DFT results

* self-trapped holes (peroxide, charge state +2) in amorphous Ga-Zn-O (Ga:Zn = 5:1), on atoms within a few Å of an O site at the top of the valence band, originally bonded to Ga at 1.88 Å, Ga at 1.91 Å, Zn at 1.92 Å, Fermi level at the conduction band minimum, against the perfect film: r2SCAN meta-GGA (remark: a learned potential made the glass; not checked against measurements, and a related check on crystals missed; one site in one model; the holes would rather be in the valence band) formation energy (charge +2) 4.62 eV
* O_i in low-density a-InGaZnO4 (ρ = 5.53 g/cm³), at a site where it rests at charge 0 as a peroxide ion, with O bonded to Ga at 1.91 Å, Zn at 2.02 Å, and O bonded to Zn at 1.90 Å, In at 2.20 Å, Fermi level at the conduction band minimum, against ½O2: r2SCAN meta-GGA (remark: a learned potential made the glass; not checked against measurements, and a related check on crystals missed; one site in one model) formation energy (charge 0) 0.97 eV, formation energy (charge -2) -1.18 eV
* CH3C adsorbed on Mo(111): rev-vdW-DF2 (remark: this method missed its lab check) formation energy (against CH4(g) and H2(g)) 1.10 eV
* self-trapped holes (peroxide, charge state +2) in amorphous In-Zn-O (In:Zn = 1:5), on atoms within a few Å of an O site at the top of the valence band, originally bonded to Zn at 1.94 Å, Zn at 1.99 Å, Zn at 2.03 Å, Zn at 2.06 Å, Fermi level at the conduction band minimum, against the perfect film: HSE06 (relaxed in HSE06) (remark: a learned potential made the glass; not checked against measurements, and a related check on crystals missed; one site in one model; includes a lasting rearrangement of the glass) formation energy (charge +2) 3.24 eV
* CH2CHCHC on Si-terminated tetragonal WSi2(112): RPBE//rev-vdW-DF2 (remark: the same calculation in rev-vdW-DF2 missed its lab check; the surface itself rearranges) formation energy (against CH4(g) and H2(g)) 4.58 eV
* NH2NH adsorbed on Ru(0001) precovered with 5.9 NH per nm², 1.02 nm² cell: rev-vdW-DF2 (remark: this method missed its lab check on clean surfaces) formation energy (against NH3(g) and H2(g)) 0.58 eV, change in adsorption energy from the clean surface (positive if weaker) 0.54 eV
* TaCp adsorbed on N-terminated ε-TaN(10-11): r²SCAN+rVV10//rev-vdW-DF2 (remark: the same calculation in rev-vdW-DF2 missed its lab check) formation energy (against Ta(s), CH4(g) and H2(g)) 4.51 eV
* CH3NCH on the silicon-terminated (021) surface of C49-phase TiSi2 (lattice parameters a < c < b): optB88-vdW//rev-vdW-DF2 (remark: the same calculation in rev-vdW-DF2 missed its lab check) formation energy (against CH4(g), NH3(g) and H2(g)) 1.64 eV
* an interstitial O2 molecule in amorphous In-Ga oxide (In:Ga = 2:1), at a site beside a void where it rests at charge 0 as a triplet O2 molecule, with O bonded to no metal, and O bonded to no metal, Fermi level at the conduction band minimum, against O2 gas: HSE06 hybrid DFT (remark: a learned potential made the glass; not checked against measurements, and a related check on crystals missed; without dispersion; one site in one model; includes a lasting rearrangement of the glass) formation energy (charge -2) 0.89 eV
* Al(Me-amd) adsorbed on Al-terminated θ-CuAl2(001), Me-amd: N,N'-dimethylacetamidinate: rev-vdW-DF2 (remark: this method missed its lab check) formation energy (against Al(s), CH4(g), NH3(g) and H2(g)) 2.73 eV
* a C vacancy near the interface of SiO2 on the polar faces of 4H-SiC, 3.1 Å into the 4H-SiC from interface 2, the C face, (000-1), of 4H-SiC against SiO2, at a site bonded to 4 Si, Fermi level at the VBM of 4H-SiC, against graphite: r2SCAN meta-GGA (remark: one site in one model; not checked against measurements) formation energy (charge +2) 2.37 eV, formation energy (charge +1) 3.24 eV, formation energy (charge -1) 6.35 eV, formation energy (charge -2) 8.81 eV
* SiCl2OCH(CH2N(CH3)2)(CH3) adsorbed on the Ni termination of δ-Ni2Si(100) (unit cell with b < a < c): r²SCAN+rVV10//rev-vdW-DF2 (remark: the same calculation in rev-vdW-DF2 missed its lab check) formation energy (against CH4(g), NH3(g), H2O(g), SiH4(g), HCl(g) and H2(g)) -0.58 eV
* Rh(C2H5)Cl2 adsorbed on Al/Rh-terminated RhAl(110): rev-vdW-DF2 (remark: this method missed its lab check) formation energy (against Rh(s), CH4(g), HCl(g) and H2(g)) -0.30 eV
* CH3NH on Al-terminated RuAl(100): optB88-vdW//rev-vdW-DF2 (remark: the same calculation in rev-vdW-DF2 missed its lab check) formation energy (against CH4(g), NH3(g) and H2(g)) -0.25 eV
* OH adsorbed on Rh(111) precovered with 7.0 Cl per nm², 1.01 nm² cell: rev-vdW-DF2 (remark: this method missed its lab check on clean surfaces) formation energy (against H2O(g) and H2(g)) 0.61 eV, change in adsorption energy from the clean surface (positive if weaker) 0.62 eV
* AlBrCl3 adsorbed on Al-terminated γ-TiAl(110): optB88-vdW//rev-vdW-DF2 (remark: the same calculation in rev-vdW-DF2 missed its lab check) formation energy (against Al(s), HBr(g), HCl(g) and H2(g)) -6.44 eV
* SiHOC(CH3)(CHC(CH3)(O)) adsorbed on Ir(211): optB88-vdW//rev-vdW-DF2 (remark: the same calculation in rev-vdW-DF2 missed its lab check) formation energy (against CH4(g), H2O(g), SiH4(g) and H2(g)) 0.87 eV
* adsorbed CH3C(CH)NC(CH3)O on Cu(111): optB88-vdW//rev-vdW-DF2 (remark: the same calculation in rev-vdW-DF2 missed its lab check) formation energy (against CH4(g), NH3(g), H2O(g) and H2(g)) 5.37 eV
* O vacancy near the amorphous Al2O3/amorphous InGa3Zn2O8 interface, 0.8 Å into the amorphous InGa3Zn2O8 from interface 2, at a site bonded to 1 Al + 2 Ga, Fermi level at the VBM of amorphous InGa3Zn2O8, against O2 molecules: r2SCAN meta-GGA (remark: one site in one model; a lower structure may be missing; not checked against measurements) formation energy (charge +2) -0.43 eV
* oxygen interstitial near the heterointerface of an amorphous HfO2 film on amorphous InGaZn4O7, 3.3 Å into the amorphous InGaZn4O7 from interface 1, bonded to 1 O + 2 Zn at charge 0, bonded to 1 Hf + 3 Zn at charge -2, Fermi level at the VBM of amorphous InGaZn4O7, against O2 molecules: HSE06 hybrid DFT (remark: one site in one model; includes a wider rearrangement of the stack; the defect moves or rebonds away from this site; its depth differs with its charge; not checked against measurements) formation energy (charge -1) 2.80 eV
* CH3NC(CH2)NCH3 adsorbed on the Si-terminated CoSi2(111) surface pre-covered by 5.4 Cl nm⁻², 1.12 nm² cell: optB88-vdW//rev-vdW-DF2 (remark: the same calculation in rev-vdW-DF2 missed its lab check on clean surfaces; the surface itself rearranges; the layer has a lower arrangement that the search missed) formation energy (against CH4(g), NH3(g) and H2(g)) 2.75 eV, change in adsorption energy from the clean surface (positive if weaker) -0.74 eV
* N_O in amorphous In-Zn oxide (In:Zn = 1:1), at an O site originally bonded to Zn at 1.92 Å, Zn at 1.96 Å, Zn at 2.04 Å, In at 2.21 Å, Fermi level at the conduction band minimum, against ½N2 and ½O2: DD-PBE0 (remark: a learned potential made the glass; not checked against measurements, and a related check on crystals missed; one site in one model; includes a lasting rearrangement of the glass) formation energy (charge +1) 4.83 eV
* (N2)_i in amorphous In–Ga–Zn–O (In:Ga:Zn = 1:3:2), at a site beside a void where it rests at charge 0 as an N2 molecule, with N bonded to no metal, and N bonded to no metal, Fermi level at the conduction band minimum, against N2 gas: HISS (remark: a learned potential made the glass; not checked against measurements; without dispersion; one site in one model) formation energy (charge 0) 0.93 eV
* interstitial H near the interface of amorphous HfO2 on amorphous SiO2, 4.0 Å into the amorphous SiO2 from interface 2, bonded to 1 O at charge +1, bonded to 1 Si at charge -1, Fermi level at the VBM of amorphous HfO2, against H2 molecules: HSE06 hybrid DFT (remark: one site in one model; includes a wider rearrangement of the stack; its depth differs with its charge; not checked against measurements) formation energy (charge -1) 5.31 eV
* O vacancy near the amorphous HfO2/amorphous InGaZnO4 interface, 0.7 Å into the amorphous HfO2 from interface 2, at a site bonded to 2 Hf + 1 Zn, Fermi level at the VBM of amorphous InGaZnO4, against O2 molecules: r2SCAN meta-GGA (remark: one site in one model; not checked against measurements) formation energy (charge 0) 5.09 eV
* near-interface O vacancy in SiO2/Si(001), 1.5 Å into the amorphous SiO2 from interface 2, at a site bonded to 2 Si, Fermi level at the VBM of Si, against O2 molecules: r2SCAN meta-GGA (remark: one site in one model; not checked against measurements) formation energy (charge 0) 5.36 eV
* CH3CHCH adsorbed on Si-terminated NiSi2(111): rev-vdW-DF2 (remark: this method missed its lab check) formation energy (against CH4(g) and H2(g)) 2.35 eV
* adsorbed CH3O on Al/Sc-terminated Al3Sc(111): r²SCAN+rVV10//rev-vdW-DF2 (remark: the same calculation in rev-vdW-DF2 missed its lab check) formation energy (against CH4(g), H2O(g) and H2(g)) -0.57 eV
* CH2OH on Al-terminated Al3Ti(110): RPBE//rev-vdW-DF2 (remark: the same calculation in rev-vdW-DF2 missed its lab check) formation energy (against CH4(g), H2O(g) and H2(g)) 1.57 eV
* Pt(MeCp)(CH2)(CH3)2 adsorbed on Pt(111): rev-vdW-DF2 (remark: this method missed its lab check) formation energy (against Pt(s), CH4(g) and H2(g)) 7.26 eV
* V_O near the interfaces of SiO2 on polar-terminated GaN, 4.4 Å into the amorphous SiO2 from interface 1, the Ga face, (0001), of GaN against SiO2, at a site bonded to 2 Si, Fermi level at the VBM of GaN, against O2 molecules: HISS (remark: one site in one model; a nearby site is lower; a lower state of another sort isn't counted; not checked against measurements) formation energy (charge +1) 4.27 eV
* Si-terminated IrSi(011) slab (axes b < a < c) carrying adsorbed SiClI2: r²SCAN+rVV10//rev-vdW-DF2 (remark: the same calculation in rev-vdW-DF2 missed its lab check; some starts fell apart, so it may be short-lived) formation energy (against HCl(g), SiH4(g), HI(g) and H2(g)) -4.39 eV